the calcium zinc antimonide CaZn₂Sb₂ (space group No. 164) was studied in PET-OMAD-S (machine-learned potential), where its ΔE_f equals -0.44 eV atom⁻¹.

Within PET-MAD-S 1.6 (machine-learned potential), Pb₃SiS₈ (space group No. 166) (+1.6% biaxial strain in the (0001) plane) is found to have a volume of 25.2 Å³/atom.

Within GGA-PBE, Fe2Co3Pt3 (space group Pmmm) (on the lattice of Fe2Co3Au3) is found to have an average nearest-neighbor distance ⟨d_NN⟩ of 2.649 Å and an average of the 12 shortest interatomic distances from the Pt site of 2.711 Å.

Au2CuInSn4 (space group P2/m) was studied in PET-OMat-S (machine-learned potential) (remark: without LO-TO splitting), where its highest optical phonon frequency at Γ equals 177 cm^-1.